{"compound": "Sn0.733La0.267Te", "space_group": "No. 225", "system": "random solid solution", "method": "r2SCAN+rVV10", "remark": "The cell didn't keep the structure that is given, since its atoms moved up to 1.9 Å from their sites, so its values are those of a distorted form", "mean bond length dav(Sn–Te) [angstrom]": 3.34, "mean bond length dav(La–Te) [angstrom]": 3.26}
{"compound": "zinc-blende GaAs", "space_group": "F-43m", "system": "Na on Ga's site", "method": "DD-RSH-CAM", "remark": "further charges may be stable", "ε(0/−1) − Ev [eV]": 0.53, "Ec − ε(0/−1) [eV]": 1.00, "ε(−1/−2) − Ev [eV]": 0.78, "Ec − ε(−1/−2) [eV]": 0.75}
{"compound": "Al4SiC4", "space_group": "P63mc", "system": "N on C's site, site 2b at 1/3 2/3 0.98, in the growth that favours it most", "method": "r2SCAN with HSE06 band edges", "remark": "further charges may be stable", "defect formation energy at mid-gap [eV]": -0.51}
{"compound": "K3AlP2", "space_group": "P-1", "system": "Al vacancy, site 2i at 0.35 0.22 0.57", "method": "DFT-HSE06", "remark": "further charges may be stable", "ε(+1/−1) − Ev [eV]": 0.81, "Ec − ε(+1/−1) [eV]": 0.60}
{"compound": "LaTi0.625Y0.375O3", "space_group": "No. 62", "system": "random solid solution", "method": "DFT-HSE06", "calculated E_gap [eV]": 2.2}
{"compound": "Ta3SiTe6", "space_group": "Pnma", "system": "(010) surface, ending in 3 Te over Ta3Si", "method": "r2SCAN+rVV10", "displacement of surface tellurium atoms away from the middle of the slab [angstrom]": 0.00}
{"compound": "VSiF6(10-14) surface", "space_group": "No. 148", "system": "terminated by F over F and VSiF2", "method": "r2SCAN+U", "filled surface-state position with respect to the VB maximum [eV]": 0.26, "offset of the empty surface band minimum below the bulk CBM [eV]": 1.64, "isotropic part of the surface stress tensor (positive for tension) [N/m]": 0.5}
{"compound": "SrAl2O4(100) surface", "space_group": "No. 5", "system": "terminated by Sr over 2 O, from the bulk band edges", "method": "DFT-r2SCAN", "CBM depth below vacuum [eV]": 0.8}